Calculated properties

Crystal; Space group; Case; Method; Result
Ga2AlP3; P3m1, No. 156; with the lattice vectors of Ga2AlAs3; HSE06; "mean NN distance 2.457 Å; average nearest-neighbor distance at the 4-coordinate P site 2.461 Å"
Ba2BiSbO6; C2/m, No. 12; uniaxial [100] strain of +3%, laterally clamped; r²SCAN; "mean NN distance 2.193 Å; min. O–1NN distance 2.009 Å; distance from O to its farthest first-shell neighbor 2.025 Å"
CaPtSe6; P-1, No. 2; with the lattice vectors of BaPtSe6; GGA-PBEsol; "mean NN distance 2.523 Å; average nearest-neighbor distance at the 8-coordinate Ca site 3.270 Å"
Zr2Pt2AlSb; I-42d, No. 122; with the lattice vectors of Zr2Ni2AlSb; HSE06; "mean NN distance 2.565 Å; average nearest-neighbor distance at the 8-coordinate Pt site 2.600 Å"
PtCd3; P4/mmm, No. 123; with the lattice vectors of PtAu3; r²SCAN; "mean NN distance 2.815 Å; average nearest-neighbor distance at the 12-coordinate Cd site 2.905 Å"
VAsO5; P4/nmm, No. 129; with the lattice vectors of VPO5; HSE06+D3; "mean NN distance 1.641 Å; average nearest-neighbor distance at the 4-coordinate As site 1.671 Å"
SnO2; Pbca; +1.5% biaxial strain in the (001) plane, other dimensions held; HSE06; "mean NN distance 2.066 Å; min. O–1NN distance 2.059 Å"
Zn5STe4; R3m; +2.25% shear strain between [11-20] and [0001]; HSE06; "mean NN distance 2.559 Å; min. Zn–1NN distance 2.348 Å; distance from Zn to its farthest first-shell neighbor 2.656 Å"
Hf2Sn3S10; P-3m1, No. 164; strained +5.4% in shear between [11-20] and [0001]; r2SCAN+D3(BJ); "mean NN distance 2.551 Å; min. Sn–1NN distance 2.557 Å; distance from Sn to its farthest first-shell neighbor 2.573 Å"
W2MoSi; Ama2, No. 40; with the lattice vectors of V2MoSi; r²SCAN; "mean NN distance 2.439 Å; average nearest-neighbor distance at the 14-coordinate W site 2.757 Å"
rock-salt NbC; Fm-3m; +5.4% shear strain between [110] and [001]; r²SCAN; "mean NN distance 2.241 Å; min. C–1NN distance 2.241 Å; distance from C to its farthest first-shell neighbor 2.242 Å"
Zr2Al; P63/mmc, No. 194; with the lattice vectors of Ti2Al; r²SCAN; "mean NN distance 2.669 Å; average distance from the Zr site to its first coordination shell 2.891 Å"
Rb2TiBr6; I4/m, No. 87; with the lattice vectors of Rb2ZrBr6; GGA-PBEsol; "mean NN distance 2.779 Å; average nearest-neighbor distance at the 6-coordinate Ti site 2.507 Å"
Mg2Y3Al; P-3m1; on the lattice of Mg2Y3In; r²SCAN; "mean NN distance 3.249 Å; average nearest-neighbor distance at the 8-coordinate Al site 3.259 Å"
CdHgZn6Se8; P3m1, No. 156; with the lattice vectors of CdHgZn6S8; r²SCAN; "mean NN distance 2.369 Å; average nearest-neighbor distance at the 4-coordinate Se site 2.393 Å"
ScGaAl2N4; R3m, No. 160; (0001) biaxial strain, ε∥ = +2.25%, ε⊥ = 0; r²SCAN; "mean NN distance 1.950 Å; min. Sc–1NN distance 2.052 Å; distance from Sc to its farthest first-shell neighbor 2.144 Å"